First-principles data

Formula & Space group & Case & Functional & Volume [Å³/atom] \\
\hline
BiPb2TaO6 & Fm-3m & - & SevenNet-l3i5 (machine-learned potential) & 15.9 \\
SrAl2TiO6 & R32 & under 1.5 GPa pressure & vdW-DF & 10.6 \\